Formula & Space group & Case & Theory & Remark & Result \\
\hline
Sr2CuO3 & No. 71 & +2% biaxial strain in the (010) plane & optB88-vdW & - & N(E) within ~0.2 eV of E_F 0.127 states/eV per atom \\
CaScCu2Pb2 & No. 164 & +1.5% biaxial strain in the (0001) plane & HISS & without LO-TO splitting & highest Γ-point phonon frequency 216 cm⁻¹ \\